First-principles data

## Nb_Ir substitutional defect in amorphous Ir45Ta55, mean value over the sites sampled
PBEsol on r2SCAN geometries results
remark: the same calculation in r2SCAN missed its lab check; a learned potential made the glass; some hops end in hardly any well; some hops differ from the host atom's; only 1 site gave a value; sites were chosen for an easy hop of the host's atom
activation energy of the vacancy hop relative to Ir's own (barrier difference less binding): -0.55 eV